## reaction HfCp(NH)* → Hf(NH)* + (Cp)* on Hf/N-terminated HfN(100)
RPBE//rev-vdW-DF2 results
remark: this method puts whole depositions too far uphill
reaction energy for separately adsorbed reactants and products: 1.30 eV